{"formula": "MgSn2O3", "sg": "P21/m", "xc": "HSE06@PBE", "computed widest gap near the Fermi level [eV]": 1.919, "computed gap between filled and empty levels [eV]": 1.919}
{"formula": "Lu1 O8 Ta2 Y1", "sg": "C2, no. 5", "case": "neutral Lu_Ta (site 1 of 2), 24 atoms per supercell", "xc": "GGA-PBE", "net spin moment of the cell [μB]": 2.001, "largest spin moment on one atom [μB]": 0.410}
{"formula": "MnFe3Pt5Ni7", "sg": "P2", "xc": "GGA-PBEsol", "density of states within about 0.4 eV of the Fermi level [states/eV per atom]": 0.875, "spin polarisation near the Fermi level [%]": -31.83, "largest spin moment on one atom [μB]": 3.396, "energy of mixing from Fe4Pt5Ni7 and Mn4Pt5Ni7 in the Cmm2 structure [meV/atom]": -5.256}
{"formula": "α-quartz GeO2(0001) surface", "case": "d_slab = 5.7 Å", "xc": "HSE06@PBE", "computed smallest direct gap [eV]": 3.896, "experimental value": "bulk GeO2 (hexagonal, quartz type, P3121): band gap = 6.6 eV"}
{"formula": "C1 Nb1(10-10) surface", "sg": "P6_3/mmc, no. 194", "case": "d_slab = 10.7 Å", "xc": "GGA-PBEsol", "density of states within about 0.2 eV of the Fermi level [states/eV per atom]": 0.493}
{"formula": "As3 Ga1 In2", "sg": "Cm, no. 8", "case": "neutral V_In, 30 atoms per supercell", "xc": "HSE", "net spin moment of the cell [μB]": 3, "largest spin moment on one atom [μB]": 0.336}
{"formula": "TlBiSeTe", "sg": "R3m", "case": "(11-20) surface, 8.7 Å film", "xc": "LDA", "remark": "doubtful: it includes the strain energy of another functional's geometry", "surface energy [J/m²]": 0.4}
{"formula": "Ti2VN3", "sg": "I4/mmm", "case": "Fe substituting for V, 1 in 5", "xc": "GGA-PBEsol", "substitution energy [eV]": 2.2}
{"formula": "Mn1 Nb1", "case": "film, in (010) orientation,, ~11 Å thick ({110} of the parent cubic lattice)", "xc": "vdW-DF-cx", "computed band gap [eV]": 0.0}
{"formula": "Mg2Zn3Te5", "sg": "Cm", "case": "Bi substituting for Zn (site 3 of 3), 1 in 9", "xc": "r²SCAN", "remark": "doubtful", "net spin moment of the cell [μB]": 0.332, "largest spin moment on one atom [μB]": 0.079}
{"formula": "ordered SnSe0.75S0.25", "sg": "Pm-3m, no. 221", "xc": "SevenNet-0 (machine-learned potential)", "remark": "doubtful: the cell and its end members may not have kept one structure", "energy of mixing from SnSe and SnS in the Fm-3m structure [meV/atom]": 9.044}
{"formula": "Mo2 S6 W1", "case": "two-dimensional crystal", "xc": "GGA-PBEsol", "electron affinity [eV]": 4.2}
{"formula": "Co1 Fe1 Ni1(100) surface", "sg": "Imm2, no. 44", "case": "d_slab = 6.2 Å", "xc": "EAM (force field)", "surface energy [J/m²]": 2.0}
{"formula": "In1 N1", "sg": "F-43m, no. 216", "xc": "r²SCAN", "bulk modulus [GPa]": 140, "experimental value": "In1 N1 (wurtzite, P63mc): bulk modulus = 125 GPa (X-ray diffraction)"}
{"formula": "ordered In0.5GaAl0.5O3", "sg": "R3, no. 146", "case": "neutral V_In, supercell size: 40 atoms, reference: pure elements", "xc": "MACE-MPA-0 (machine-learned potential)", "defect formation energy [eV]": 7.3}
{"formula": "Bi1 Ge1 Sb1 Te4", "sg": "R3m, no. 160", "xc": "HSE", "remark": "doubtful: the step to a band edge, which was taken from another method's bands, may not hold here", "computed band gap [eV]": 0.3, "experimental value": "Bi1 Ge1 Sb1 Te4 (trigonal, R-3m): band gap = 0.2 eV"}